DFT results

Crystal & Space group & System & Method & Substitution energy [eV] \\
\hline
HfTi2SiO8 & Cmm2 & Fe substituting for Ti (site 2 of 2), 1 in 4 & HSE06 & 6.21 \\